Simulation summary

| Crystal | Symmetry | Case | Theory | ⟨dNN⟩ [angstrom] | Slab thickness between the outermost nuclei [angstrom] | Shortest nearest-neighbor distance [angstrom] |
|---|---|---|---|---|---|---|
| CoPt | Pmma | (001) surface, 4.6 Å film | GGA-PBEsol | 2.553 | 2.720 | 2.553 |